DFT results

| formula | case | theory | remark | result |
|---|---|---|---|---|
| monoclinic HfO2(001) on amorphous SiO2 | Hf atom (bonded to 6 O at 2.04 to 2.31 Å; 2.0 Å from the defect's centre; 3.9 Å into the monoclinic HfO2 from the interface) at an O vacancy (charge -2; 2.5 Å into the monoclinic HfO2 from the interface) in a stack | r2SCAN ΔSCF on HSE06 geometries | atoms' shifts narrowly missed their lab check; one small model of the interface; the frozen core made Hf's shifts 21% too large in test molecules | shift in the hafnium 4f binding energy from its average in the interior of the monoclinic HfO₂ in the structure without the defect -2.28 eV |
| HfO₂/SiO₂ gate stack on Si(110) | Hf atom (bonded to 6 O at 1.94 to 2.44 Å; 2.0 Å from the defect's centre; 3.4 Å into the amorphous HfO2 from the SiO2/HfO2 interface nearest the channel's upper face) at an O vacancy (charge +2; 3.5 Å into the amorphous HfO2 from the SiO2/HfO2 interface nearest the channel's upper face) in a stack | HSE06 ΔSCF | atoms' shifts narrowly missed their lab check; one small model of the interface; includes a wider rearrangement of the stack; atoms move off their sites; the defect has rebonded away from its first site; without the defect, a final state kept from drawing electrons into an empty level; a final state kept from drawing electrons into an empty level; the frozen core made Hf's shifts 21% too large in test molecules | ΔBE (Hf 4f, same atom, with defect minus without) 0.56 eV |
| a-Hf₀.₅Zr₀.₅O₂ on a-SiO₂ | Hf atom (bonded to 5 O at 1.96 to 2.32 Å and 1 Zr at 3.63 Å; 2.1 Å from the defect's centre; 0.9 Å into the amorphous Hf0.5Zr0.5O2 from the interface) at an O vacancy (charge 0; 2.7 Å into the amorphous Hf0.5Zr0.5O2 from the interface) in a stack | HSE06 ΔSCF | atoms' shifts narrowly missed their lab check; one small model of the interface; the frozen core made Hf's shifts 21% too large in test molecules | ΔBE (Hf 4f, same atom, with defect minus without) -0.84 eV |